WC predicts that EuInAlGe₂ (space group P3m1) has a magnetic moment per atom of 1.4 μ_B/atom. DFT-PBEsol predicts that ordered Cs₀.₅Rb₀.₅AlS₂ (space group C2) (-2% strain applied along the [010] axis) has an atomic volume of 29 A^3/atom. PET-OMat-S (machine-learned potential) gives Ca2FeCo3Si4 (space group C222) an incompressibility of 108 GPa. DFT-r2SCAN predicts that LaY3O8 (space group Cm) has an atomic volume of 13 A^3/atom. DFT (LDA) predicts that Hf₂TaC₃ (space group P3̄m1) has a ΔEf of -0.9 eV/atom. vdW-DF-cx gives HfPdAgZn (space group F4̄3m) a density of states N(E) averaged over approximately EF ± 0.2 eV of 0.615 states/eV per atom and a mean magnitude of the group velocity on the Fermi surface of 4.724 10⁵ m/s. DFT-HSE06 predicts that LaNiBi (space group F4̄3m) (+2.4% [001]/[110] shear strain) has a lowest zone-center optical phonon frequency (negative if imaginary) of 108.2 cm⁻¹. optB88-vdW predicts that RuB (space group P-6m2) has a density of states N(E) averaged over approximately EF ± 0.2 eV of 0.281 states/eV per atom and a mean magnitude of the group velocity on the Fermi surface of 6.582 10⁵ m/s. TM gives ordered BaZr₀.₅Ti₀.₅S₃ (space group Fm3̄m) a calculated Eg of 0.1 eV. DFT-HSE06 gives ordered Sr₂TeBr₀.₅Cl₁.₅ (space group Cm) a calculated Eg^dir of 3.851 eV. DFT-r2SCAN predicts that NbRuGe (space group P-6m2) has a lowest zone-center optical phonon frequency (negative if imaginary) of 118.0 cm⁻¹, an ab-plane electron-phonon resistivity at room temperature of 35.06 μΩ cm, a c-axis electron-phonon resistivity at room temperature of 22.26 μΩ cm, an electron-phonon mass enhancement parameter λ of 0.727 and a mean free path of electrons at room temperature of 4.140 nm. optB86b-vdW predicts that ordered Ba₂Zn₀.₅Cd₀.₅ (space group Cmmm) ((001) in-plane biaxial strain of -1.5%) has a density of states N(E) averaged over approximately EF ± 0.2 eV of 1.079 states/eV per atom. RPA@r²SCAN predicts that ReAlSi (space group I4mm) (remark: doubtful: it includes the strain energy of another functional's geometry) has a ΔEf of -0.5 eV/atom. DFT-r2SCAN predicts that Ti3NbRu4 (space group P4/mmm) has a density of states N(E) averaged over approximately EF ± 0.2 eV of 0.432 states/eV per atom. DD-RSH-CAM gives NaAgF2 (space group P21/m) (+2% uniaxial strain along [100]) a calculated Eg of 5.6 eV. DFT-r2SCAN predicts that ScPt₂Zn₃ (space group P6/mmm) ((0001) in-plane biaxial strain of +1%) has a density of states N(E) averaged over approximately EF ± 0.2 eV of 0.535 states/eV per atom, an energy difference ΔE with respect to the unstrained lattice of 2.330 meV atom⁻¹ and an average in-plane normal stress (+ tensile, − compressive) of 2.206 GPa. PBEsol+D3 gives Te (space group P3₁21) (remark: doubtful: it relaxed to a cell whose proportions differ from the given one's by over 8%) a lowest zone-center optical phonon frequency (negative if imaginary) of 82.72 cm⁻¹. DFT-r2SCAN predicts that Ca₂PdNiZn (space group Imm2) has a calculated Eg of 0.0 eV. DFT-r2SCAN gives AlAsO₄ (space group Cmmm) a mh* (harmonic average over directions) of 1.269 mₑ. DFT-r2SCAN gives Na2AgNbO4 (space group I-42m) a static dielectric constant κ of 6. DFT-r2SCAN predicts that BeCd₄Se₃Te₂ (space group Imm2) (external pressure of 2 GPa) has a calculated Eg^dir of 1.086 eV. revM11 gives Mg3CdSe4 (space group Cm) a calculated Eg of 7.6 eV. DFT-r2SCAN predicts that Si3GeO8 (space group P1) has a ΔEf of -2.7 eV/atom. PET-OMAD-S (machine-learned potential) predicts that PtGe₄S₂Se₃ (space group R3m) has a lowest zone-center optical phonon frequency (negative if imaginary) of -66.54 cm⁻¹. revTPSS gives palmierite-type Sr₃V₂O₈ a ΔEf of -2.8 eV/atom. DFT-PBEsol predicts that Pt₂CuZn (space group P4/mmm) has a ρ × λ (directional average) of 9.574 10⁻¹⁶ Ω m², a ρ0λ within the basal plane of 9.886 10⁻¹⁶ Ω m², a c-axis resistivity scaling figure of merit (ρ0λ) of 9.005 10⁻¹⁶ Ω m², a Hill-averaged Poisson ratio of 0.356, a polycrystalline longitudinal elastic wave velocity vl of 4.386 km/s and a transverse wave speed cT in a polycrystalline solid of 2.074 km/s. Experiment gives unstrained As2Se3 (monoclinic, P21/c) a density of 4.85 g/cm³ (single crystal, 293 K). HSE06+D3 gives As₂Se₃ (space group P3̄m1) ((0001) in-plane biaxial strain of +0.8%) a lattice parameter a of 3.765 Å, a lattice constant c of 9.545 Å, a mass density of 5.479 g/cm³, a ⟨dNN⟩ of 2.639 Å, a minimum first-shell distance around Se of 2.604 Å and a longest Se bond length in the first coordination shell of 2.781 Å. DFT-r2SCAN gives Y₆BiO₁₂ (space group R3̄) an atomic volume of 14 A^3/atom. PET-MAD-S 1.6 (machine-learned potential) predicts that ordered RbMg₀.₅Hg₀.₅F₃ (space group Fm3̄m) has an atomic volume of 16 A^3/atom. DFT-r2SCAN gives ordered Sr₀.₇₅Ca₁.₂₅As (space group C2) (+2.25% [010]/[001] shear strain) a ⟨dNN⟩ of 3.033 Å, a minimum first-shell distance around As of 2.935 Å and a longest As bond length in the first coordination shell of 3.644 Å. DFT-r2SCAN predicts that 2H-ScCuO2 (space group P63/mmc) (+2% uniaxial strain along [0001]) (remark: without LO-TO splitting) has a highest Γ-point phonon frequency of 714 cm⁻¹. DFT-PBEsol predicts that Na₂CuSbS₄ (space group I4̄2m) (remark: without LO-TO splitting) has a highest Γ-point phonon frequency of 338 cm⁻¹.